First-principles data

* Al(111) with subsurface interstitial B, B in its lowest-energy position at 2.15–4.3 Å depth, 2.0 atoms nm⁻²: rev-vdW-DF2 lowest of the three B normal-mode frequencies in a rigid host 517 cm-1, B vibrational frequency (second highest of three modes, frozen lattice) 519 cm-1, highest of three vibrational eigenfrequencies with only the B atom free to move 529 cm-1
* Cu(111) with subsurface interstitial B, B in its lowest-energy position at 2.15–4.3 Å depth, 2.0 atoms nm⁻²: rev-vdW-DF2 lowest of the three B normal-mode frequencies in a rigid host 579 cm-1, B vibrational frequency (second highest of three modes, frozen lattice) 586 cm-1, highest of three vibrational eigenfrequencies with only the B atom free to move 633 cm-1
* interstitially dissolved B in the subsurface region of NiAl(110) terminated by Al and Ni, B in its lowest-energy position at 2.15–4.3 Å depth, 1.4 atoms nm⁻²: rev-vdW-DF2 (remark: a whole plane shifted sideways, so it may depend on the slab's size) lowest of the three B normal-mode frequencies in a rigid host 380 cm-1, B vibrational frequency (second highest of three modes, frozen lattice) 644 cm-1, highest of three vibrational eigenfrequencies with only the B atom free to move 658 cm-1
* the transition state for diffusion of B into the Ni/Si-terminated NiSi(111) surface, axes b < a < c, 1.3 B atoms/nm², between its most stable site on the surface and that up to 2.15 Å deep: rev-vdW-DF2 B vibrational frequency (lower of two transverse modes, frozen lattice) 520 cm-1, ν<sub>⊥</sub>(B) (higher of two modes perpendicular to the path, fixed host) 699 cm-1
* subsurface interstitial B under the Mo(110) surface, 1.8 B atoms/nm², most stable site 2.15 to 4.3 Å deep: rev-vdW-DF2 lowest of the three B normal-mode frequencies in a rigid host 566 cm-1, B vibrational frequency (second highest of three modes, frozen lattice) 588 cm-1, highest of three vibrational eigenfrequencies with only the B atom free to move 890 cm-1